gas-phase dissociative ionization e⁻ + InMe2(SH) → InMe(SH)⁺ + CH3 + 2 e⁻; ωB97M-V//ωB97X-D3(BJ) (remark: not checked against measurements); thermodynamic threshold energy at 0 K: 9.23 eV
gas-phase dissociative ionization e⁻ + BMe2I → BMe2 + I⁺ + 2 e⁻; r²SCAN-D4//ωB97X-D3(BJ) (remark: not checked against measurements); thermodynamic threshold energy at 0 K: 13.97 eV
gas-phase dissociative ionization e⁻ + Mo(NtBu)(NMe2) → Mo(NMe2) + NtBu⁺ (rearranged) + 2 e⁻; PBE0-D3(BJ)//ωB97X-D3(BJ) (remark: not checked against measurements); thermodynamic threshold energy at 0 K: 10.48 eV
gas-phase ion-pair formation e⁻ + Si(NMe2)2(OEt) → Si(NMe2)(OEt)⁺ + NMe2⁻ + e⁻; PBE0-D3(BJ)//ωB97X-D3(BJ) (remark: not checked against measurements); thermodynamic threshold energy at 0 K: 9.31 eV
dissociative ionization of gas-phase ReOF4 by electron impact to give ReOF3⁺ + F + 2e⁻; r²SCAN-D4//ωB97X-D3(BJ) (remark: not checked against measurements); thermodynamic threshold energy at 0 K: 14.41 eV
gas-phase ion-pair formation e⁻ + GaCl2(OtBu) → GaCl2⁻ + OtBu⁺ (rearranged) + e⁻; ωB97M-V//ωB97X-D3(BJ) (remark: not checked against measurements); thermodynamic threshold energy at 0 K: 6.43 eV
electron-impact cracking of MoF(NH2) gas to MoF⁺ + NH2 + 2e⁻; CCSD(T)//ωB97X-D3(BJ) (remark: not checked against measurements); thermodynamic threshold energy at 0 K: 11.57 eV
GaF(NH2) + F⁻ channel of DEA to gaseous GaF2(NH2); CCSD(T)//ωB97X-D3(BJ) (remark: not checked against measurements); thermodynamic threshold energy at 0 K: 2.17 eV
the gas-phase dissociative electron attachment e⁻ + CHFI → CHI + F⁻; ωB97M-V//ωB97X-D3(BJ) (remark: not checked against measurements; a ground state's spin is unsure); thermodynamic threshold energy at 0 K: 1.51 eV
gas-phase ion-pair dissociation e⁻ + SiHCl2 → SiHCl⁺ + Cl⁻ + e⁻; ωB97M-V//ωB97X-D3(BJ) (remark: not checked against measurements); thermodynamic threshold energy at 0 K: 8.79 eV
gas-phase dissociative ionization e⁻ + Zr(OMe) → Zr + OCH3⁺ (rearranged) + 2 e⁻; ωB97M-V//ωB97X-D3(BJ) (remark: not checked against measurements; an atom's spin-orbit lowering may be too small); thermodynamic threshold energy at 0 K: 11.91 eV
the gas-phase dissociative electron attachment e⁻ + SbBr3 → SbBr2⁻ + Br; CCSD(T)//ωB97X-D3(BJ) (remark: not checked against measurements; a ground state's spin is unsure); thermodynamic threshold energy at 0 K: 0.72 eV